{"formula": "tetragonal Ba1 Ca1 In2 Rh1", "sg": "P4/mmm, #123", "xc": "r²SCAN", "spectral position of the reflectivity minimum [nm]": 390, "reflectance at the dip [%]": 38}
{"formula": "Li2HfTiRh2Ge2", "sg": "P-4m2", "xc": "r²SCAN", "n-type DOS effective mass [m_e]": 0.95, "effective DOS Nc (T = 300 K) [cm^-3]": 2.3e+19, "energy distance from the lowest conduction band to the next [eV]": 0.17, "effective hole mass [m_e]": 0.97, "valence-band density-of-states effective mass [m_e]": 2.0, "effective density of states in the valence band at 300 K [cm^-3]": 6.9e+19}
{"formula": "trigonal Al2 Ba3 Hf1 O8", "sg": "P-3m1, #164", "xc": "r²SCAN", "hole eff. mass (ab plane) [m_e]": 4.0, "hole effective mass along the c axis [m_e]": 4.5}
{"formula": "C16H18CuO10", "sg": "P-1", "xc": "r²SCAN+rVV10", "hole effective mass along [010] [m_e]": 9.4}